When hexagonal Na$_{2}$CuAs in P6$_{3}$/mmc, #194 is calculated with r²SCAN+rVV10, the magnetization M is 0.00 Bohr magnetons per atom.